r²SCAN run on KBiO3 [Pn-3] finished: volume = 16.9 Å^3/atom
B3LYP-D3(BJ) run on HF with O=C(O)C(Cl)(Cl)Cl at 220 °C and 1500 Pa (remark: the pressure is the additive's, beside 1,000 Pa of HF) finished: energy of the helper-mediated transition state (TS) on nitride = -0.45 eV, E(TS) on oxide with the co-reactant = 0.22 eV
rev-vdW-DF2 run on PbInO2Cl [I4mm] finished: E_f = -1.30 eV atom⁻¹
r²SCAN run on Ba5Ta2Nb2O15 [P-3m1] finished: E_f = -3.25 eV atom⁻¹
VASP (PBEsol with hybrid band edges) run on (P, In)-codoped CdTe (10^17.5 and 10^16.3 cm⁻³, respectively) grown at 900 °C and an anion share of 0.3 (remark: in holes, at the solubility limit) finished: log₁₀ of the upper limit on doping in cm⁻³ = 18.05
r2SCAN+rVV10 run on ZrSnBr6 [P312], neutral Br vacancy finished: ΔM_tot per vacancy = 1 μB
Our DFT code (r2SCAN) run on as-grown Si:Ga (Ga concentration 10^20.4 cm⁻³, growth at 900 °C) finished: log10 of the free hole concentration p in cm⁻³ = 20.40, log10 of the solubility limit in cm⁻³ = 20.09, thermodynamic supersaturation = 0.158 eV
r²SCAN run on orthorhombic LaPtGe2 [Immm], (103) face finished: work function = 3.58 eV
GGA-PBE run on hexagonal ThUAl6 [P-6m2] finished: E_f = -0.24 eV atom⁻¹
r2SCAN+rVV10 run on Sr4CuGaSi2 [Amm2], (001) surface finished: surface energy per unit area = 0.46 J m-2
r²SCAN run on hP12-WB2 [P6_3/mmc], (10-10) face finished: surface energy per unit area = 2.97 J m-2
Our DFT code (r2SCAN) run on BAs with 25% BP, doped with 10^16.7 cm⁻³ Ge, grown at 825 °C with anion share 0 and 10^0 bar of hydrogen, annealed at 600 °C (remark: an upper limit) finished: compensating charge density (log10 of the value in cm⁻³) = 12
Our DFT code (r2SCAN) run on ZnTe, doped with 10^17.9 cm⁻³ P, grown at 700 °C with anion share 0.3 finished: log10 of the free hole concentration p in cm⁻³ = 17.79, acceptor level measured from the valence-band edge = 0.0447 eV, thermodynamic supersaturation = -0.830 eV
DD-RSH-CAM, with the vacuum from r2SCAN+rVV10 run on monoclinic CsTlF2 [P2_1/m], (10-1) face finished: IP (DD-RSH-CAM) = 6.25 eV, electron affinity χ calculated with DD-RSH-CAM = 0.03 eV
VASP (LDA) run on aluminum ejected from its lattice site in GaP under an applied strain of +1.5% finished: threshold displacement energy (TDE) = 8.84 eV, FP formation energy = 4.99 eV, energy barrier for return = 0.480 eV, Ω_rel (pair) = -1.56 Å^3
r2SCAN+rVV10 run on rock-salt TaC [Fm-3m] finished: volumetric mass density = 14.50 g/cc, formation energy ΔEcp relative to the most competing phases = -39 meV atom⁻¹, crystal binding energy relative to isolated atoms = 8.75 eV atom⁻¹, DOS at EF = 0.30 per eV per atom; vs lab value: density 14.5 g/cm³ (cubic, 293 K), cohesive energy 8.51 eV per atom (cubic, atomization energy from thermochemical data at 298 K)
r2SCAN+D4 run on trigonal TiTeSe [P3m1] finished: magnetization M = 0.00 μB/atom
r2SCAN+rVV10 run on triclinic BaPS4 [P-1] finished: magnetization M = 0.00 μB/atom
r²SCAN run on orthorhombic BaNiSi [Pnma], (100) face, no spin finished: work function = 2.74 eV
r²SCAN run on tetragonal PdHg2 [P4/mmm] finished: calculated band-gap energy = 0.00 eV
HSE06+D3 run on monoclinic CaSnI4 [C2/m] finished: magnetization M = 0.00 μB/atom
TASK run on cubic TaMnFeSi [F-43m] finished: calculated band-gap energy = 0.67 eV
GGA-PBE run on Ag/Pd(100) (T = 380 K, F = 100 ML/s) finished: intralayer diffusion barrier = 0.474 eV, Ea for step descent = 0.468 eV
VASP (PBE, half hole) run on F–Si–O–Si(CH2)(O)–F dimers at +2% strain finished: core-level shift (CLS) of O 1s = -0.42 eV, Si 2p chemical shift for the right-hand atom = 3.09 eV